Simulation summary

At the HSE level, H at an interstitial site (H$_{\mathrm{i}}$) in zinc(II) selenide (ZnSe) shows a distance from the H atom to its nearest neighbour, Se (charge +1) of 1.47 Å and a distance from the H atom to its nearest neighbour, Zn (charge -1) of 1.73 Å.